{"formula": "an O vacancy with added 2 H near the interface of amorphous ZrO2 on amorphous Al2O3", "case": "0.1 Å into the amorphous Al2O3 from interface 1", "xc": "HSE", "remark": "one site in one model; a metastable level; the glass itself may hold the carrier; the passivant doesn't stay bonded at the defect; this method missed its lab check", "transition level above valence band of amorphous ZrO2 (+3/+2) [eV]": 0.51}
{"formula": "bare tetragonal SrTiO3(001), SrO-ended", "case": "ordered monolayer of the amine C4H11N (R-NH2 → RNH2*, R = butyl), 4.95 molecules per nm², 3 per cell", "xc": "rev-vdW-DF2", "number of gauche bonds in the tails [per cell]": 0, "mean number of bonds to the surface [per molecule]": 1, "mean bond length from the molecule's N to the surface's Sr [Å]": 2.73}
{"formula": "amorphous oxide with a metal composition of In:Ga:Zn = 2:1:3", "case": "O atom (bonded to 1 Ga and 2 Zn; to 1 Ga and 3 Zn without the defect; 1.62 Å from the defect) at interstitial H (charge -1; as a hydroxyl; nearest metals Zn at 2.4 Å, Ga at 2.5 Å, Ga at 2.5 Å, Ga at 2.6 Å and Zn at 3.3 Å)", "xc": "r²SCAN", "remark": "such values missed their lab check; a learned potential made the glass; metals trap two of the electrons, and in HSE06 such forms are almost never as stable as charge +1; includes a lasting rearrangement of the glass", "quadrupole coupling C_Q of ¹⁷O [MHz]": -3.72, "field-gradient asymmetry η": 0.86}
{"formula": "reaction (Cp)* → cyclo[CCHCHCHCH]* + H* on Si-terminated NiSi2(111) precovered with 5.2 CH3 per nm²", "case": "1.15 nm² cell", "xc": "rev-vdW-DF2", "C-H distance in the transition state (breaking bond) [Å]": 1.71, "magnitude of the transition state's imaginary frequency (rigid slab) [cm-1]": 891, "net Bader charge on the adsorbate in the transition state [e]": -1.56, "zero-point correction to the forward barrier [eV]": -0.18}
{"formula": "bare rutile GeO2(110)", "case": "etch step CHF3(g) → CHF2 (on 1 O) + F (on 1 Ge) (CHF3 breaking its C-F bond), 1.07 nm² cell", "xc": "HSE06-D3(BJ)//r2SCAN+rVV10", "remark": "not checked against measurements; sensitive to the slab's thickness", "adsorption energy before reaction (negative if bound) [eV]": -0.49, "reaction energy (from the separated reactants to the product) [eV]": -1.52}
{"formula": "amorphous oxide of Ga and Zn in the atomic ratio 1:1", "case": "O atom (bonded to 2 Ga and 2 Zn; 3.92 Å from the defect) at an O vacancy holding two H (charge 0; as two H on metals; the missing O was bonded to 2 Ga and 1 Zn; nearest metals Ga at 1.8 Å, Ga at 1.9 Å, Zn at 2.4 Å, Zn at 2.6 Å and Ga at 3.4 Å)", "xc": "HSE06 on r2SCAN geometries", "remark": "such values missed their lab check; a learned potential made the glass; includes a lasting rearrangement of the glass; the sign means little, as η is near 1", "quadrupole coupling C_Q of ¹⁷O [MHz]": -3.04}
{"formula": "amorphous oxide with a metal composition of In:Ga:Zn = 1:4:1", "case": "Ga atom (bonded to 4 O at 1.82 to 1.87 Å), defect-free, quenched sample 6", "xc": "HSE06 on r2SCAN geometries", "remark": "such values missed their lab check; a learned potential made the glass", "quadrupole coupling C_Q of ⁷¹Ga [MHz]": 16.5}
{"formula": "precursor complex in the gas-phase ligand metathesis of TaH(CH3O)4 with AlH3 giving TaH2(CH3O)3 and AlH2(CH3O)", "case": "singlet", "xc": "r2SCAN-D4//ωB97X-D3(BJ)", "remark": "not checked against measurements", "enthalpy at 298 K relative to the separated reactants [kJ/mol]": -143.8}
{"formula": "hexagonal TaSi2 (tantalum disilicide)", "sg": "No. 180", "case": "suspended 1.07 nm diameter [2-1-10]-oriented nanowire, 30 atoms per repeat, as Ta10Si20, 300 K, current along the wire", "xc": "PBEsol + non-self-consistent spin-orbit coupling on rescaled r2SCAN geometries", "remark": "not checked against measurements; partly reconstructed from the ideal cut; functionals differ widely on its moments", "ballistic conductance (Fermi level shifted by -0.2 eV) [G₀]": 3.17, "ballistic conductance (Fermi level shifted by -0.1 eV) [G₀]": 2.64, "ballistic conductance (Fermi level shifted by +0.1 eV) [G₀]": 2.11, "ballistic conductance (Fermi level shifted by +0.2 eV) [G₀]": 2.34}
{"formula": "H2* → 2 H* on aluminum/rhodium-terminated RhAl(110) precovered with 6.9 chlorine atoms per square nanometre", "case": "1.01 nm² cell", "xc": "harmonic transition-state theory on RPBE//rev-vdW-DF2", "remark": "any barrier to entering the layer is left out", "log10 of the reaction probability per collision from the gas (300 °C, if the layer doesn't block it)": -1.3}
{"formula": "4H-silicon carbide", "case": "Ti replacing Si complexed with a N interstitial defect, 4H polytype, charge +2, spin 1/2, on the quasi-cubic site of Si, about Cs symmetry, nucleus: C with 1 N at 1.26 Å, 2 Si at 1.90 Å and 1 Ti at 2.79 Å, 1.26 Å from the atom with the most spin", "xc": "r2SCAN on HSE06 geometries", "remark": "in a test radical the isotropic part was over 25% off the all-electron value", "isotropic ¹³C hyperfine coupling a [MHz]": -24.9, "axial ¹³C hyperfine coupling b (A∥ = a + 2b) [MHz]": 14.7}
{"formula": "reaction chd* → cyclo[CH2CHCHCHCHCH]* + H* on Ru(0001) precovered with 1.9 (Cp) per nm²", "case": "1.59 nm² cell, chd: 1,3-cyclohexadiene", "xc": "r2SCAN+rVV10//rev-vdW-DF2", "remark": "the same calculation in rev-vdW-DF2 missed its lab check on clean surfaces' barriers; the clean surface's cell may differ in width", "energy of the transition state less that on the clean surface, both relative to the gas [eV]": 0.56}